| formula | space group | theory | cell volume per atom [A^3/atom] |
|---|---|---|---|
| Na6SnS4 | P6_3mc, no. 186 | DFT (PBEsol) | 24.5 |